orthorhombic Sc4S3 [Cmmm] / r2SCAN meta-GGA / magnetic moment 0.00 μB per atom
cubic Ni7Si [Fm-3m] / r2SCAN meta-GGA / magnetic moment 0.47 μB per atom